Simulation summary

* Sr5Mg(10-10) surface in No. 189, 6.1 Å film: GGA-PBEsol (remark: doubtful) DOS near E_F (about ±0.2 eV) 1.420 states/eV per atom
* Ta3Nb2Fe in Cmmm, (100) surface, 9.0 Å film: HSEsol DOS near E_F (about ±0.2 eV) 0.758 states/eV per atom, spin polarization near E_F 8.33 %, largest atomic spin magnetic moment 2.987 μB
* CaRuRhAs2 in I-4m2, (100) surface, 8.2 Å film: GGA-PBEsol DOS near E_F (about ±0.2 eV) 0.629 states/eV per atom
* VW4Si3 in I4/mcm, (100) surface, 9.6 Å film: rev-vdW-DF2 DOS near E_F (about ±0.2 eV) 0.702 states/eV per atom
* MoNiCu2(110) surface in No. 99, 5.5 Å film: HSE (remark: doubtful) DOS near E_F (about ±0.2 eV) 0.630 states/eV per atom
* SrFe2P2(101) surface in No. 139, 3.6 Å film: r²SCAN DOS near E_F (about ±0.2 eV) 0.329 states/eV per atom, spin polarization near E_F 17.08 %, largest atomic spin magnetic moment 2.359 μB
* CoPt2Pd(11-20) surface in No. 166, 8.1 Å film: r²SCAN DOS near E_F (about ±0.2 eV) 0.976 states/eV per atom, spin polarization near E_F -54.13 %, largest atomic spin magnetic moment 2.258 μB
* Fe2Pd8Ag in C2/m, (100) surface, 19.8 Å film: HSE12 (remark: doubtful: the cells may be in different spin or electronic states, so their differences needn't come from the stated change) DOS near E_F (about ±0.2 eV) 0.295 states/eV per atom, spin polarization near E_F -38.84 %
* ZrTiCoPd, (110) film, about 8 Å thick (on the ordered crystal's own axes), with Ni for the outermost Co: optB88-vdW DOS near E_F (about ±0.2 eV) 0.971 states/eV per atom
* Hf2CuGe2(010) surface in No. 12, 5.7 Å film: r²SCAN DOS near E_F (about ±0.2 eV) 0.779 states/eV per atom
* Zr2MoN3(100) surface in No. 12, 5.7 Å film: r²SCAN DOS near E_F (about ±0.2 eV) 0.298 states/eV per atom
* Sc3RuPt2 in P-3m1, (10-10) surface, 7.9 Å film: HSE DOS near E_F (about ±0.2 eV) 0.457 states/eV per atom
* Pt2Au2Cu3 in P-1, (100) surface, 8.1 Å film: r2SCAN+SOC DOS near E_F (about ±0.2 eV) 0.506 states/eV per atom
* LaRu2GeP in I4mm, (100) surface, 8.3 Å film: r2SCAN+SOC DOS near E_F (about ±0.2 eV) 0.515 states/eV per atom
* MgY2S3(001) surface in No. 139, 8.2 Å film: r²SCAN DOS near E_F (about ±0.2 eV) 0.529 states/eV per atom
* Ti2CrIr(110) surface in No. 225, 8.6 Å film: GGA-PBEsol DOS near E_F (about ±0.2 eV) 0.989 states/eV per atom, spin polarization near E_F -13.63 %, largest atomic spin magnetic moment 2.752 μB
* TiMo2Ga2 in P4/mbm: LDA DOS near E_F (about ±0.2 eV) 0.415 states/eV per atom
* Ti5In2Sn(100) surface in No. 139, 8.3 Å film: r²SCAN DOS near E_F (about ±0.2 eV) 1.103 states/eV per atom
* Ca3ZnAl3Sn2(10-10) surface in No. 189, 6.3 Å film: GGA-PBEsol DOS near E_F (about ±0.2 eV) 0.653 states/eV per atom
* cobalt diselenide(001) surface in No. 227, 9.6 Å film: LDA DOS near E_F (about ±0.2 eV) 0.779 states/eV per atom
* Al2PAs in P-6m2, (11-20) surface, 7.3 Å film: r²SCAN DOS near E_F (about ±0.2 eV) 0.191 states/eV per atom
* TiZn in P4/mmm: r²SCAN DOS near E_F (about ±0.2 eV) 0.982 states/eV per atom, average electron speed at the Fermi level 3.139 10⁵ m/s
* Au3In4Sb2(010) surface in No. 71, 9.4 Å film: HSE DOS near E_F (about ±0.2 eV) 0.309 states/eV per atom
* Ti3Co2Au3(10-10) surface in No. 189, 17.6 Å film: HSEsol DOS near E_F (about ±0.2 eV) 0.524 states/eV per atom
* NbRh2Al3(110) surface in No. 123, 4.2 Å film: r2SCAN+SOC DOS near E_F (about ±0.2 eV) 0.407 states/eV per atom
* VRu3 in No. 194: GGA-PBEsol DOS near E_F (about ±0.2 eV) 1.355 states/eV per atom
* Ni3Ag3Sn2(11-20) surface in No. 166, 8.7 Å film: r2SCAN+rVV10 DOS near E_F (about ±0.2 eV) 0.479 states/eV per atom
* Sc2FeCo3 in P63/mmc, (10-10) surface, 12.6 Å film: HSE DOS near E_F (about ±0.2 eV) 0.274 states/eV per atom, spin polarization near E_F 31.36 %, largest atomic spin magnetic moment 2.973 μB
* HfRh2Al5 in No. 139: r²SCAN DOS near E_F (about ±0.2 eV) 0.428 states/eV per atom
* Ti2TaAl3 in Cmmm, (010) surface, 5.9 Å film: r2SCAN+SOC DOS near E_F (about ±0.2 eV) 0.913 states/eV per atom
* Ag3Al in No. 12: GGA-PBEsol (remark: doubtful: it relaxed to a cell whose proportions differ from the given one's by over 8%) DOS near E_F (about ±0.2 eV) 0.269 states/eV per atom
* Ti3Cu4Si2 in No. 189: r²SCAN DOS near E_F (about ±0.2 eV) 0.433 states/eV per atom